First-principles data

baddeleyite (zirconium oxide), complex of substitutional La on the Zr site and substitutional Cl on the O site, charge +1, spin 1/2, on the O site with 3 Zr at a mean 2.09 Å, about C1 symmetry, nucleus: Cl with 2 O at 2.35 to 2.68 Å, 3 Zr at 2.49 to 2.97 Å and 1 La at 2.84 Å, part of the defect, 2.35 Å from the atom with the most spin
functional: PBEsol on HSE06 geometries
remark: this charge is never the stable one; the sign means little, as η is near 1
³⁵Cl NQCC: -23.3 MHz